Computed values

Within LAK + Landauer transport, the fcc Cu(111) / L12 Al3Lu(111) junction (bottom-to-top order, 16:3 surface-cell match, maximum strain 0.4%, 30° twist between close-packed rows of successive crystals) (remark: the same calculation in r2SCAN missed its lab check on sharp joins of pure metals; an idealized interface) is found to have a specific resistance of 1.44 fΩ m², a R̄ (incident from bottom Cu) of 68.3 %, a R̄ (incident from the upper Al₃Lu) of 33.9 % and an areal Landauer conductance of 0.3539 ×10¹⁵ S/m².
Within PBEsol with spin–orbit coupling + Landauer transport, the asymmetrical tilt grain boundary Σ3 (33-1)/(1 1 13), rotation axis [1-10], in fcc Ir (remark: the same calculation in r2SCAN missed its lab check) is found to have a specific resistance of 0.433 fΩ m², a mean reflection coefficient for electrons arriving from the (33-1) grain of 44.8 %, a mean reflection coefficient for electrons arriving from the (1 1 13) grain of 45.7 % and an areal Landauer conductance of 1.047 ×10¹⁵ S/m².